First-principles data

formula	symmetry	case	method	remark	substitution energy [eV]
GaAlAsSb	R3m	Te substituting for As, 1 in 7	PET-OMAD-S (machine-learned potential)	-	0.22
tetragonal CdZn₂S₃	#119	substitutional Cl on the S site (next to 2 Cd and 2 Zn), on 1 of 15 sublattice sites	SevenNet-0 (machine-learned potential)	-	-0.18
mercuric sulfate	-	substitutional Au on the Hg site in a sheet, on 1 of 4 sublattice sites	revPBE+D3(BJ)	doubtful: it includes the strain energy of another functional's geometry	2.35
monoclinic TaNbC	#10	substitutional Sn on the Ta site (site 1 of 2), on 1 of 8 sublattice sites	DFT-PBE	-	3.17
orthorhombic RuIrO₄	#65	substitutional Sb on the Ir site, on 1 of 4 sublattice sites	DFT-PBEsol	doubtful: two programs disagree under PBEsol	-1.02
tetragonal MgTaNbO₆	#113	substitutional W on the Nb site, on 1 of 4 sublattice sites	r2SCAN+D3(BJ)-ATM	doubtful: it includes the strain energy of another functional's geometry	2.80
α-Al2S3	P61	P substituting for S (site 2 of 3), 1 in 18	DFT-PBE	-	2.48
Ta2WMoS8	P1	P substituting for S (site 2 of 8), 1 in 16	DFT-PBE	doubtful: it includes the strain energy of another functional's geometry	2.08